{"formula": "the aqueous reaction H2O2 + Si(OH)3(NHSi(OH)3) → Si(OH)3(NH2) + Si(OH)3(OOH)", "case": "undissociated molecules at 1 mol/L in pure water, no explicit solvent", "xc": "r2SCAN-D4/SMD//B3LYP-D4", "remark": "checked against only a few measurements", "G(products) − G(reactants) at 25 °C [kJ mol⁻¹]": -20.8}
{"formula": "reaction H2O2 + ZrF3(NH2) → NH3 + ZrF3(OOH) in aqueous solution", "case": "un-ionized molecules at 1 M in pure water, without explicit solvation", "xc": "ωB97M-V/C-PCM//B3LYP-D4", "remark": "checked against only a few measurements", "G(products) − G(reactants) at 25 °C [kJ mol⁻¹]": -73.3}